(101) surface of α-cristobalite SiO2 with 4.9 Q³ silanols/nm², band of the O-H stretch of weakly hydrogen-bonded OH bonded to Si (the lower in wavenumber of 2 such; one mode per cell) at the reacting site before the step Hf-O-H* + AlMe3 → Hf-O-AlMe2* + CH4 (earlier: HfCl4 binds at O-H and loses Cl as HCl, then H2O replaces the grafted group's Cl with OH, releasing HCl (three times)), 1.6 nm² per periodic cell / r2SCAN+rVV10 / mean bond length ⟨r⟩ of the stretching bonds 0.969 Å / Cartesian harmonic force constant k coupling the two atoms along their bond 46.8 eV/Å² / dHB(H···O) 2.29 Å
pristine Mo(110), band of the antisymmetric W-F stretch of F bonded to Mo and W (2 modes per cell) at the reacting site before the step WF5* → WF4* + F* (earlier: WF6 dissociates at its bond to F), 1.1 nm² per periodic cell / rev-vdW-DF2 / mean bond length ⟨r⟩ of the stretching bonds 1.992 Å
a-InGaZnO4 (6.9 OH/nm²), band of the Ga-O stretch of O bonded to Ga and Mo (mixed with the Mo-O stretch of O bonded to Ga and Mo; the higher in wavenumber of 2 such; one mode per cell) at the reacting site after the step O-H* + O-MoO2Cl* → (O)2MoO2* + HCl (earlier: MoO2Cl2 binds at O-H and loses Cl as HCl), 1.2 nm² per periodic cell / DFT (PBEsol) (remark: one small patch, and a learned potential made the glass; the product may have lower forms) / mean bond length ⟨r⟩ of the stretching bonds 1.825 Å
Si0.5Ge0.5(100) with OH on the Si atom and H on the Ge atom of every dimer, alternating sides along the row, band of the antisymmetric N-C stretch of CH3 bonded to N (3 modes per cell) at the reacting site after the step O-H* + Hf(NMe2)4 → O-Hf(NMe2)3* + HNMe2, 1.2 nm² per periodic cell / r2SCAN+rVV10 (remark: one random arrangement of the alloy; the product may have lower forms) / mean bond length ⟨r⟩ of the stretching bonds 1.447 Å / Cartesian harmonic force constant k coupling the two atoms along their bond 20.7 eV/Å²
HfO2(001) (monoclinic, hydroxylated, 7.6 bridging OH/nm²), band of the Hf-Cl stretch of Cl bonded to Hf (the higher in wavenumber of 2 such; one mode per cell) at the reacting site before the step O-H* + O-HfCl3* → (O)2HfCl2* + HCl (earlier: HfCl4 binds at O-H and loses Cl as HCl; one surface proton had also moved), 1.1 nm² per periodic cell / DFT (PBEsol) / mean bond length ⟨r⟩ of the stretching bonds 2.365 Å
clean p(2×2)-reconstructed Si(100) surface with asymmetric dimers, band of the Mo-O stretch of O bonded to Mo and Si (one mode per cell) at the reacting site after the step MoO2Cl2 → MoO2Cl* + Cl*, 1.2 nm² per periodic cell / DFT (PBEsol) (remark: the product may have lower forms) / mean bond length ⟨r⟩ of the stretching bonds 1.903 Å
pristine Rh(111), band of the C-C stretch of CH bonded to two C and Rh (mixed with the bend of CH bonded to two C and Rh; skeletal bend at CH bonded to two C and Rh; the 3rd highest in wavenumber of 3 such; one mode per cell) at the reacting site after the step RuCp2 → Ru(C5H5)* + C5H5*, 1.0 nm² per periodic cell / DFT (PBEsol) (remark: the product may have lower forms) / mean bond length ⟨r⟩ of the stretching bonds 1.475 Å
bare Ir(111), band of the Ir-Si stretch of Si bonded to three C and Ir (mixed with the skeletal bend at Si bonded to three C and Ir; one mode per cell) at the reacting site before the step Cl* + SiMe3* → SiMe3Cl (earlier: SiMe3Cl dissociates at its bond to Cl), 1.0 nm² cell / r2SCAN+rVV10 / mean bond length ⟨r⟩ of the stretching bonds 2.411 Å / Cartesian harmonic force constant k coupling the two atoms along their bond 5.5 eV/Å² / weight of the assigned motion in the band 52 %